First-principles data

When monoclinic CoSrAs2O7 (No. 14) is calculated with r2SCAN+U shifted to the HSE06 gap, the E_onset (direct absorption, α = 1/μm) is 4.70 eV, the calculated excess of the optical onset over the energy gap is 0.48 eV, the E_onset (direct absorption, α = 10/μm) is 5.87 eV, the α_dir(589 nm) is 0.00 per μm and the ideal PCE at 0.5 μm absorber thickness (direct transitions only) is 0.0 %.
We ran r2SCAN shifted to the HSE06 gap on monoclinic TeO2 (No. 5) and found that its E_onset (direct absorption, α = 1/μm) is 4.38 eV, its calculated excess of the optical onset over the energy gap is 0.06 eV, its E_onset (direct absorption, α = 10/μm) is 4.79 eV, its α_dir(589 nm) is 0.00 per μm and its ideal PCE at 0.5 μm absorber thickness (direct transitions only) is 0.0 %.
We ran r2SCAN shifted to the HSE06 gap on tetragonal rubidium europium molybdenum oxide (RbEuMo2O8) (No. 126) and found that its E_onset (direct absorption, α = 1/μm) is 3.13 eV, its calculated excess of the optical onset over the energy gap is 0.03 eV, its E_onset (direct absorption, α = 10/μm) is 3.32 eV, its α_dir(589 nm) is 0.00 per μm and its ideal PCE at 0.5 μm absorber thickness (direct transitions only) is 3.1 %.
We ran r2SCAN+rVV10 shifted to the HSE06 gap on orthorhombic potassium strontium copper chloride (K2SrCuCl5) (No. 36) and found that its E_onset (direct absorption, α = 1/μm) is 4.18 eV, its calculated excess of the optical onset over the energy gap is 0.13 eV, its E_onset (direct absorption, α = 10/μm) is 5.87 eV, its α_dir(589 nm) is 0.00 per μm and its ideal PCE at 0.5 μm absorber thickness (direct transitions only) is 0.0 %.
When trigonal BiGdO2S (No. 156) is calculated with r2SCAN shifted to the HSE06 gap, the E_onset (direct absorption, α = 1/μm) is 3.78 eV, the calculated excess of the optical onset over the energy gap is 0.43 eV, the E_onset (direct absorption, α = 10/μm) is 3.83 eV, the α_dir(589 nm) is 0.00 per μm and the ideal PCE at 0.5 μm absorber thickness (direct transitions only) is 0.3 %.
When qtz-C8H4F6N4Zn is calculated with r2SCAN+rVV10 shifted to the HSE06 gap, the E_onset (direct absorption, α = 1/μm) is 5.78 eV, the calculated excess of the optical onset over the energy gap is 0.08 eV, the E_onset (direct absorption, α = 10/μm) is 5.78 eV, the α_dir(589 nm) is 0.00 per μm and the ideal PCE at 0.5 μm absorber thickness (direct transitions only) is 0.0 %.
We ran r2SCAN+U+rVV10 shifted to the HSE06 gap on trigonal magnesium manganese iodide (Mg2MnI6) (No. 162) and found that its E_onset (direct absorption, α = 1/μm) is 4.25 eV, its calculated excess of the optical onset over the energy gap is 0.31 eV, its E_onset (direct absorption, α = 10/μm) is 4.68 eV, its α_dir(589 nm) is 0.00 per μm and its ideal PCE at 0.5 μm absorber thickness (direct transitions only) is 0.0 %.
We ran r2SCAN+U shifted to the HSE06 gap on monoclinic strontium cobalt tungsten oxide (Sr2CoWO6) (No. 14) and found that its E_onset (direct absorption, α = 1/μm) is 3.65 eV, its calculated excess of the optical onset over the energy gap is 0.30 eV, its E_onset (direct absorption, α = 10/μm) is 4.10 eV, its α_dir(589 nm) is 0.00 per μm and its ideal PCE at 0.5 μm absorber thickness (direct transitions only) is 0.7 %.